Simulation summary

We ran HSE06 on NaBi₂TaO₆ (#146) (ordering with R3 symmetry, 100% of pairs unlike) and found that its length of lattice vector a is 5.820 Å, its lattice parameter c is 14.83 Å, its density is 8.219 g/cm3 and its average distance from each atom to its closest neighbor is 2.087 Å.
We ran r2SCAN on PdNiGe₂ (#11) (pressure: 12 GPa) and found that its length of lattice vector a is 5.439 Å, its b-axis length is 3.429 Å, its lattice parameter c is 5.896 Å, its density is 9.374 g/cm3, its average distance from each atom to its closest neighbor is 2.351 Å and its d_min(Pd–first shell) is 2.459 Å.
We ran HSE06 on SrCa₄MgO₆ (#12) and found that its length of lattice vector a is 5.846 Å, its b-axis length is 10.20 Å, its lattice parameter c is 5.821 Å, its density is 3.720 g/cm3, its average distance from each atom to its closest neighbor is 2.310 Å and its lattice parameter β (conventional cell) is 108.7 degrees.
When Ti₂PdNiSi₄ (#6) is calculated with r2SCAN, the length of lattice vector a is 5.019 Å, the b-axis length is 3.829 Å, the lattice parameter c is 5.671 Å, the density is 5.688 g/cm3, the average distance from each atom to its closest neighbor is 2.468 Å and the lattice parameter β (conventional cell) is 91.65 degrees.